Calculated properties

r²SCAN + Landauer transport predicts that the Σ3 CSL asymmetric tilt boundary in bcc W (GB planes (552) and (112), rotation axis [1-10]) (remark: this method missed its lab check; may not be converged) has a specific resistance (resistance × area) of 1.55 fΩ m², a ⟨R⟩ for electrons impinging from the (552) grain of 56.1 %, a ⟨R⟩ for electrons impinging from the (112) grain of 56.5 % and a conductance per area from the Landauer formula of 0.3632 ×10¹⁵ S/m². harmonic transition-state theory on optB88-vdW//rev-vdW-DF2 predicts that the reaction MoO(PhMe)* → Mo(PhMe)* + O* on Mo(110) (remark: the same calculation in rev-vdW-DF2 missed its lab check on barriers; the saddle has no imaginary mode on a rigid slab) has a log10 k_fwd (s⁻¹) at 200 °C of 5.0, a log10 k_fwd (s⁻¹) at 300 °C of 6.4, a log10 k_fwd (s⁻¹) at 400 °C of 7.4 and a log10(k_rev/s⁻¹) at 300 °C, per site at unit coverages of 4.9. r²SCAN on HSE06 geometries predicts that Tc on Ga's site in InGaZnO4 (P2/m) (Ga and Zn ordered in rows, charge +2, spin 1, about Cs symmetry, nucleus: O with 1 Tc at 1.78 Å and 2 Zn at 2.09 Å, 1.78 Å from the atom with the most spin) (remark: in a test radical the isotropic part was over 25% off the all-electron value) has a ¹⁷O Fermi contact term of -7.49 MHz and a ¹⁷O anisotropic HFCC A_aniso (A∥ = A_iso + 2A_aniso) of -11.4 MHz. DFT-LDA predicts that tetragonal (P42/nmc) Hf0.5Zr0.5O2 with Al on 6.25% of the cation sites and compensating vacancies on 1.56% of the O sites (clamped to the polar phase's (001) plane at +1% biaxial strain, in its own lowest orientation, one quasi-random Hf15Zr15Al2O63 cell) (remark: not checked against measurements; the tetragonal cell is distorted, and is tetragonal only on average) has a mean electronic dielectric constant of 5.13. r²SCAN+rVV10 gives a free-standing (-111) film of 5 cation layers cut from monoclinic (P21/c) HfO2 (with 4 H2O taken up on each face per 44 Å² cell) (remark: this method missed its lab check) a surface formation energy (mean of both faces, relative to the crystal and free H2O at 0 K) of -0.4 J m⁻² and a mean H2O uptake energy per molecule, relative to the adsorbate-free film (negative if downhill) of -1.291 eV. PBEsol ΔSCF on r²SCAN+rVV10 geometries predicts that a Se atom (bonded to 2 H, and to Ni of the surface) of intact adsorbed H2Se on clean NiAl(110) (adsorbed at a surface density of 1.08 × 10¹⁴ per cm²) (remark: its lab check passed, but had no case like this; its calibration, in a metal, may not carry over; at best metastable, as a reacted form is lower) has a binding energy of the Se 3d5/2 photoemission line (zero at the Fermi level, calibrated using one measured line) of 55.92 eV. r²SCAN predicts that a free-standing 2.32 nm thick (100) film of Cu (Fm-3m) (13 atomic layers, 300 K, current along [011]) (remark: not checked against measurements) has a ballistic Landauer conductance per unit width at μ − E_F = -0.2 eV of 33.6 G₀/nm, a ballistic Landauer conductance per unit width at μ − E_F = -0.1 eV of 33.9 G₀/nm, a ballistic Landauer conductance per unit width at μ − E_F = +0.1 eV of 34.4 G₀/nm and a ballistic Landauer conductance per unit width at μ − E_F = +0.2 eV of 34.9 G₀/nm. vdW-DF2 predicts that H2S on clean Ru(10-10) (coverage 1.09 per nm², reacted: split into S (on Ru) and 2 × H (on Ru), 2 S-H bonds opened) (remark: the same calculation in r2SCAN+rVV10 missed its lab check; other products may be lower) has a reactive adsorption energy relative to the gas-phase molecule (negative = exothermic) of -2.76 eV.